With optB86b-vdW, we obtain for ordered YGaI0.5Cl3.5 [P1] (remark: doubtful: it includes the strain energy of another functional's geometry) an enthalpy of formation of -1.8 eV per atom.

Calculations on Os on the Ru site (Os_Ru) in CaRuO4 [I4_1/amd] (1 out of 8) with r²SCAN+rVV10 yield a total magnetization of the cell of 0.000 μB and a maximum site-projected spin moment of 0.890 μB.

Calculations on a thin (001)-oriented layer of Ta4Mo (≈8-Å-thick layer, film plane {100} in the underlying cubic frame, outermost Ta exchanged for Nb) with DFT-HSE06 yield a calculated band gap of 0.0 eV.

With AM05, we obtain for a neutral Sc vacancy (V_Sc) in Sc2Ta3C4 [C2/m] (27-site supercell, all Δμ = 0 relative to the elemental phases) (remark: doubtful: it includes the strain energy of another functional's geometry) a defect formation enthalpy ΔH_f of 5.3 eV.